First-principles data

sphalerite (zinc monosulfide) by DFT-LDA → energy per atom referenced to the P63mc structure -1.02 meV/atom
3C-carborundum by DFT (PBE) → energy per atom referenced to the P63mc structure 0.64 meV/atom
B1-molybdenum mononitride [Fm3̄m] by revTPSS (remark: doubtful: it includes the strain energy of another functional's geometry) → energy per atom referenced to the P63mc structure 400.1 meV/atom
zinc-blende SnC [F-43m] by r²SCAN+rVV10 → energy per atom referenced to the P63mc structure 1.72 meV/atom
2H-SnS2 [P-3m1] by PBE+D3(BJ) → energy per atom referenced to the P63mc structure -1.18 meV/atom
β-gallium monoselenide by PET-MAD-S 1.6 (machine-learned potential) (remark: doubtful: it includes the strain energy of another functional's geometry) → energy per atom referenced to the P63mc structure -0.80 meV/atom
hexagonal cadmium monosulfide (CdS) [P6₃/mmc] by DFT (PBEsol) → energy per atom referenced to the P63mc structure 128.4 meV/atom
gallium mononitride (GaN), wurtzite-type initial configuration by PBEsol+D3(BJ) (remark: doubtful: it includes the strain energy of another functional's geometry) → energy per atom referenced to the P63mc structure -250.9 meV/atom